Crystal & Case & Theory & Remark & Result \\
\hline
amorphous In-Ga-Zn-O (In:Ga:Zn = 3:2:1) & In atom (with a share of the trapped electrons; neighbours O at 2.21, 2.29, 2.35, 2.39 and 2.44 Å; nearest metal In at 3.02 Å; 3.25 Å from the defect) at an O vacancy holding one H (charge -1; as H on metal; the missing O was bonded to 2 In, 1 Ga and 1 Zn; nearest metals Zn at 1.8 Å, Ga at 2.0 Å, In at 2.2 Å, In at 2.6 Å and In at 3.3 Å) & r²SCAN ΔSCF & not checked against measurements; a learned potential made the glass; it may ionize in a larger cell; metals trap two of the electrons, and in HSE06 such forms are almost never as stable as charge +1; includes a lasting rearrangement of the glass; without the cell's charged background, about 0.2 eV higher per unit of positive charge & E$_{B}$(In 3d) − ⟨E$_{B}$(In 3d, defect-free film)⟩ -0.25 eV \\
amorphous In-Ga-Zn-O (In:Ga:Zn = 2:1:3) & In atom (neighbours O at 2.09, 2.21, 2.21, 2.23 and 2.37 Å; H at 1.88 Å; nearest metal Zn at 2.95 Å; 1.88 Å from the defect) at an O vacancy holding one H (charge -1; as H on metal; the missing O was bonded to 2 In, 1 Ga and 1 Zn; nearest metals In at 2.0 Å, In at 2.2 Å, Zn at 2.5 Å, Ga at 3.0 Å and Zn at 3.1 Å) & r²SCAN ΔSCF & not checked against measurements; a learned potential made the glass; metals trap two of the electrons, and in HSE06 such forms are almost never as stable as charge +1; without the cell's charged background, about 0.2 eV higher per unit of positive charge & E$_{B}$(In 3d) − ⟨E$_{B}$(In 3d, defect-free film)⟩ 0.05 eV \\
amorphous In-Ga-Zn oxide (In:Ga:Zn = 10:1:1) & In atom (neighbours O at 1.99, 2.05, 2.06 and 2.07 Å; nearest metal Zn at 3.15 Å; 2.17 Å from the defect) at an O vacancy (charge +2; the missing O was bonded to 4 In; nearest metals In at 2.0 Å, In at 2.2 Å, In at 2.3 Å, In at 2.3 Å and Ga at 3.4 Å) & r²SCAN ΔSCF & not checked against measurements; a learned potential made the glass; without the cell's charged background, about 0.2 eV higher per unit of positive charge & E$_{B}$(In 3d) − ⟨E$_{B}$(In 3d, defect-free film)⟩ 0.09 eV \\
amorphous In-Ga-Zn-O (In:Ga:Zn = 3:1:1) & In atom (with a share of the trapped electrons; neighbours O at 2.14, 2.15, 2.16 and 2.25 Å; nearest metal Zn at 2.55 Å; 2.93 Å from the defect) at interstitial H (charge -1; as a hydroxyl; nearest metals Ga at 2.5 Å, In at 2.7 Å, Ga at 2.7 Å, In at 2.9 Å and Ga at 3.1 Å) & HSE06 ΔSCF on r²SCAN geometries & not checked against measurements; a learned potential made the glass; it may ionize in a larger cell; metals trap two of the electrons, and in HSE06 such forms are almost never as stable as charge +1; includes a lasting rearrangement of the glass; without the cell's charged background, about 0.2 eV higher per unit of positive charge & E$_{B}$(In 3d) − ⟨E$_{B}$(In 3d, defect-free film)⟩ -0.57 eV \\
a-InZnO (In:Zn = 2:1) & In atom (with a share of the trapped electrons; neighbours O at 2.14, 2.21, 2.22 and 2.32 Å; nearest metal In at 2.97 Å; 3.24 Å from the defect) at interstitial H (charge -1; as a hydroxyl; nearest metals Zn at 2.5 Å, Zn at 2.6 Å, In at 2.7 Å, In at 2.8 Å and In at 2.9 Å) & HSE06 ΔSCF on r²SCAN geometries & not checked against measurements; a learned potential made the glass; metals trap two of the electrons, and in HSE06 such forms are almost never as stable as charge +1; includes a lasting rearrangement of the glass; without the cell's charged background, about 0.2 eV higher per unit of positive charge & E$_{B}$(In 3d) − ⟨E$_{B}$(In 3d, defect-free film)⟩ -0.06 eV \\
a-InGaO (In:Ga = 3:1) & metal atom (of those within 4 Å) whose 1s level changes most at interstitial H (charge +1) & LAK ΔSCF on r²SCAN geometries & not checked against measurements; a learned potential made the glass; without the cell's charged background, about 0.2 eV higher per unit of positive charge; some sites include a lasting rearrangement of the glass & site-averaged In 3d CLS (25 In sites, site BE minus mean In BE in the defect-free film) 0.20 eV; lowest In 3d binding energy shift among 25 In sites with respect to the In average in the defect-free film -0.45 eV; In 3d chemical shift with respect to the average In 3d binding energy in the defect-free film, highest of 25 sites where that atom is indium 0.76 eV; ΔE$_{B}$(In 3d) relative to the In average in the defect-free film (mean of the 8 sites coordinated to 5 O) 0.25 eV; ΔE$_{B}$(In 3d) relative to the In average in the defect-free film (mean of the 15 sites coordinated to 6 O) 0.15 eV \\
amorphous In-Ga-Zn-O (In:Ga:Zn = 4:2:3) & In atom (with a share of the trapped electrons; neighbours O at 2.09, 2.16 and 2.17 Å; nearest metal In at 2.82 Å; 1.73 Å from the defect) at an O vacancy holding one H (charge -1; as H on metal; the missing O was bonded to 2 In and 2 Zn; nearest metals In at 1.7 Å, In at 2.1 Å, Zn at 2.3 Å, Zn at 2.3 Å and In at 3.2 Å) & LAK ΔSCF on r²SCAN geometries & not checked against measurements; a learned potential made the glass; metals trap two of the electrons, and in HSE06 such forms are almost never as stable as charge +1; without the cell's charged background, about 0.2 eV higher per unit of positive charge & E$_{B}$(In 3d) − ⟨E$_{B}$(In 3d, defect-free film)⟩ -0.29 eV \\
amorphous In-Ga-Zn-O (In:Ga:Zn = 1:2:1) & In atom (neighbours O at 2.09, 2.10, 2.12, 2.17, 2.21 and 2.22 Å; nearest metal Zn at 3.10 Å), defect-free, melt-quenched sample 5 & LAK ΔSCF on r²SCAN geometries & not checked against measurements; a learned potential made the glass & E$_{B}$(In 3d) − ⟨E$_{B}$(In 3d, defect-free film)⟩ -0.44 eV \\
non-crystalline Al$_{2}$O$_{3}$ layer over a non-crystalline InGaZnO$_{4}$ underlayer & In atom (bonded to 1 H at 1.92 Å and 5 O at 2.06 to 2.40 Å; bonded to the added H; 6.3 Å into the amorphous InGaZnO4 from the interface) at an O vacancy with added 2 H (charge +2; 6.8 Å into the amorphous InGaZnO4 from the interface) in a stack & r²SCAN ΔSCF on HSE06 geometries & atoms' shifts narrowly missed their lab check; one small model of the interface; includes a wider rearrangement of the stack; atoms move off their sites & In 3d core-level shift with respect to the mean binding energy in the interior of a-InGaZnO$_{4}$ without the defect 0.84 eV \\
non-crystalline HfO$_{2}$ layer over a non-crystalline In$_{3}$GaZn$_{2}$O$_{8}$ underlayer & In atom (bonded to 6 O at 2.14 to 2.37 Å; 2.9 Å from the defect's centre; 2.0 Å into the amorphous In3GaZn2O8 from the interface) at an O vacancy with added H (charge +3; 1.1 Å into the amorphous In3GaZn2O8 from the interface) in a stack & r²SCAN ΔSCF on HSE06 geometries & atoms' shifts narrowly missed their lab check; one small model of the interface; includes a wider rearrangement of the stack; atoms move off their sites; the passivant doesn't stay bonded at the defect & ΔBE (In 3d, same atom, with defect minus without) 0.72 eV \\
amorphous In-Zn oxide (In:Zn = 1:1) & In atom (with a share of the trapped electrons; neighbours O at 2.12, 2.19 and 2.29 Å; nearest metal Zn at 2.90 Å; 3.8 Å from the defect) at interstitial H (charge -1; as a hydroxyl; nearest metals Zn at 2.3 Å, Zn at 2.5 Å, In at 2.8 Å, Zn at 3.3 Å and In at 3.3 Å) & r²SCAN ΔSCF & not checked against measurements; a learned potential made the glass; it may ionize in a larger cell; metals trap two of the electrons, and in HSE06 such forms are almost never as stable as charge +1; without the cell's charged background, about 0.2 eV higher per unit of positive charge & E$_{B}$(In 3d) − ⟨E$_{B}$(In 3d, defect-free film)⟩ -0.98 eV \\
amorphous In-Ga-Zn oxide (In:Ga:Zn = 5:1:6) & In atom (with a share of the trapped electrons; neighbours O at 2.15, 2.18, 2.20, 2.27 and 2.31 Å; nearest metal Zn at 2.62 Å; 2.53 Å from the defect) at interstitial H (charge -1; as a hydroxyl; nearest metals Ga at 2.4 Å, In at 2.5 Å, Ga at 2.5 Å, Zn at 2.6 Å and Zn at 2.6 Å) & HSE06 ΔSCF on r²SCAN geometries & not checked against measurements; a learned potential made the glass; it may ionize in a larger cell; metals trap two of the electrons, and in HSE06 such forms are almost never as stable as charge +1; includes a lasting rearrangement of the glass; without the cell's charged background, about 0.2 eV higher per unit of positive charge & E$_{B}$(In 3d) − ⟨E$_{B}$(In 3d, defect-free film)⟩ -0.80 eV \\